With r2SCAN meta-GGA, we obtain for B2 quicklime a per-atom electron population of the occupied O(2p) states of 5.4 and a barycentre of the filled part of the O 2p band referenced to the valence band edge Ev of -1.72 eV.
With r2SCAN meta-GGA, we obtain for Al11 Ca1 (I4_1/amd) an incompressibility of 75 GPa.
With r2SCAN meta-GGA, we obtain for Ir5 Nb1 Ti4 (P4/mmm) a Ti 3d contribution to N(EF) in states per eV per Ti atom of 1.02, a Nb 4d contribution to N(EF) in states per eV per Nb atom of 0.63 and an Ir 5d contribution to N(EF) in states per eV per Ir atom of 0.29.
With r2SCAN+rVV10, we obtain for C17H11CoN3O4 (Pc) a ∂Eg/∂p of -34.6 meV/GPa, a calculated ∂Eg/∂(ln V) of 0.69 eV, a calculated volume deformation potential of the minimum direct band gap of 0.69 eV, a logarithmic derivative of the magnetic moment with respect to volume of -0.01 and a bulk modulus of elasticity of 20.0 GPa.
Calculations on Na2 P1 Rb1 S4 (P-42_1c) with r2SCAN+rVV10 yield a hole effective mass in the ab plane of 3.0 m0 and a mh* (∥ c) of 2.3 m0.
With r2SCAN meta-GGA, we obtain for Co4 Ga2 Nb3 (P-3m1) a real part ε1 of the complex permittivity for 633 nm light of 17 and an imaginary permittivity ε″ at 633 nm of 31.
With r2SCAN+rVV10, we obtain for Cs3P7 (P41) an incompressibility of 14 GPa.
Calculations on In3 La3 Zn8 (Immm) with r2SCAN meta-GGA yield a ρλ figure of merit along the worst transport axis of 40.4 ×10⁻¹⁶ Ω m².
Calculations on O6 Pt1 Sr1 W1 (P312) with r2SCAN meta-GGA yield a convex hull distance ΔE_hull of 115 meV/atom, a crystal binding energy relative to isolated atoms of 5.63 eV per atom, a density of 7.34 g/cc and a heat of formation with spin-orbit effects included of -2.026 eV per atom.
With r2SCAN+rVV10, we obtain for Br6 Sn2 Zn1 (C2/c) a formation energy from the elements of -0.84 eV per atom.
With r2SCAN meta-GGA, we obtain for Co23 Hf6 (Fm-3m) a modulus of the Hf atomic spin moment with SO coupling of 0.27 μ_B and a total spin magnetic moment with spin-orbit coupling of 33.03 μB per formula unit.
With r2SCAN meta-GGA, we obtain for Fe4 Hf5 Sc1 (P4/mmm) a plasma energy of 2.63 eV, an rms Fermi velocity ⟨v_F²⟩^(1/2) of 3.57 ×10⁵ m/s, a ρ0λ product of 28.9 ×10⁻¹⁶ Ω m², a minimum plasma energy ħω_p of 1.49 eV, a maximum plasma frequency of 3.04 eV and an electrical resistivity times electron mean free path (ρ·λ) for transport along the best axis of 21.9 ×10⁻¹⁶ Ω m².
With r2SCAN+rVV10, we obtain for Ge1 H2 I2 (C2/m) an EFG tensor eigenvalue Vzz for Ge of 0.36 ×10²¹ V/m², an EFG asymmetry parameter η at the Ge site of 0.11, a Ge quadrupolar coupling constant CQ (absolute value) of 1.68 MHz, a highest pure quadrupole resonance frequency of germanium of 0.280 MHz, an EFG tensor eigenvalue Vzz for H of 3.25 ×10²¹ V/m² and an EFG asymmetry parameter η at the H site of 0.00.
Calculations on In1 Ru5 Sc4 (P4/mmm) with r2SCAN meta-GGA yield a per-atom electron population of the occupied In(5p) states of 2.1 and a band center ε_5p − EF of occupied In states of -3.20 eV.
Calculations on Cs2BaHgF6 (Fm-3m) with r2SCAN + SOC yield a valence-band spin splitting of 0.00 meV, a spin-splitting parameter α of the valence band of 0.00 eV Å, a conduction-band spin splitting Δc of 0.00 meV and a conduction-band spin-splitting coefficient α of 0.00 eV Å.
With r2SCAN meta-GGA, we obtain for As1 H1 O5 Sr1 Zn1 (P2_12_12_1) an elastic constant C44 of 33.6 GPa, an elastic constant C55 of 35.4 GPa and an elastic constant C66 of 46.6 GPa.